Calculated properties

- SrZnSbF (P4/nmm): r²SCAN incompressibility 51 GPa
- Sr₃Zn₃Ga₈ (Immm): r²SCAN Sr 4d partial density of states at the Fermi level per eV per Sr atom 0.26, Zn 3d partial density of states at the Fermi level per eV per Zn atom 0.008, Ga 4s partial density of states at the Fermi level per eV per Ga atom 0.048, Ga 4p partial density of states at the Fermi level per eV per Ga atom 0.20